An O atom (bonded to 1 In and 2 Ga; 2.97 Å from the defect) at an O vacancy holding one H (charge -1; as H on metal; the missing O was bonded to 1 Ga and 2 Zn; nearest metals Ga at 1.8 Å, Zn at 2.1 Å, Zn at 2.6 Å, In at 2.9 Å and Ga at 3.1 Å) in InGaZnO4 (amorphous, low density, 5.53 g/cm³) was studied in LAK on r2SCAN geometries (remark: such values missed their lab check; a learned potential made the glass; the structure isn't a minimum in HSE06; it may ionize in a larger cell; metals trap two of the electrons, and in HSE06 such forms are almost never as stable as charge +1; includes a lasting rearrangement of the glass), where its oxygen-17 quadrupolar coupling C_Q equals 5.66 MHz.